compound & symmetry & functional & remark & result \\
\hline
aluminium(II) oxide & Imm2, No. 44 & TASK & doubtful & effective mass of electrons 0.64 m_e \\
CdSn$_{3}$S$_{4}$ & P$\bar{4}$3m, No. 215 & DFT-PBEsol & without LO-TO splitting & highest-frequency Γ mode without LO–TO splitting 250 cm-1 \\